AgCuHgSiS$_{4}$ (I-4, tetragonal) by r2SCAN meta-GGA → shear modulus 22 GPa, Young's modulus 61 GPa
manganese tetrafluoride (I4$_{1}$/a, tetragonal) by r2SCAN+U → shear modulus 19 GPa, Young's modulus 47 GPa
Cu$_{2}$InAlSe$_{3}$S (P1, triclinic) by r2SCAN meta-GGA → shear modulus 28 GPa, Young's modulus 74 GPa
potassium trimolybdate (C2/c, monoclinic) by r2SCAN+U → shear modulus 10 GPa, Young's modulus 27 GPa
intermetallic LaTi$_{2}$Pd$_{2}$ (C2/m, monoclinic) by r2SCAN meta-GGA → shear modulus 11 GPa, Young's modulus 33 GPa
BiInO3 (Pna21) by r2SCAN+rVV10 → shear modulus 50 GPa, Young's modulus 131 GPa
V3(PO4)4 (P21/c) by r2SCAN+U → shear modulus 37 GPa, Young's modulus 90 GPa
intermetallic Sc$_{2}$Co (I4/mcm, tetragonal) by r2SCAN meta-GGA → shear modulus 12 GPa, Young's modulus 35 GPa
tricalcium phosphate (R-3m, rhombohedral) by r2SCAN meta-GGA → shear modulus 49 GPa, Young's modulus 129 GPa; vs observed: Ca3(PO4)2 (β, R3c): Young's modulus = 130 GPa (ceramic, fully dense, ultrasonic)
intermetallic Sc$_{2}$InAl (P4/mmm, tetragonal) by r2SCAN meta-GGA → shear modulus 43 GPa, Young's modulus 109 GPa
Li$_{3}$V$_{2}$Sb$_{4}$ (lithium vanadium antimonide) (P6$_{3}$/mmc, hexagonal) by r2SCAN meta-GGA → shear modulus 44 GPa, Young's modulus 107 GPa
CuAsTe (Pnma) by r2SCAN+rVV10 → shear modulus 23 GPa, Young's modulus 61 GPa